Computed values

HF attack on a Ge(SiH3)(OH)F-SiH3 cluster representing SiGe with Ge–Si bond rupture in aqueous medium, associative pathway, 3 additional explicit waters, etchant concentration 1 mol/L by LC-ωPBE-D3(BJ)/SMD//B3LYP-D4 (remark: this method missed its lab check; the change with temperature is unreliable; ωB97M-V's barriers for Ge and SiGe are far above those from measured etch rates) => log10 of the Eyring rate per bond in s⁻¹ (80 °C, 1 mol/L of etchant) -14.0